| formula | space group | functional | remark | ω_max(Γ) [cm^-1] |
|---|---|---|---|---|
| NaBrO2·3H2O | P-1, triclinic | r²SCAN+rVV10 | without LO-TO splitting | 3547 |
| PrZnSbO | P4/nmm | r²SCAN | without LO-TO splitting | 436 |
| francium rubidium vanadium fluoride Fr2RbV3F12 | R-3, rhombohedral | r²SCAN+U | has imaginary modes; without LO-TO splitting | 580 |
| ZnAl2Te2Se2 | P1 | r²SCAN+rVV10 | without LO-TO splitting | 364 |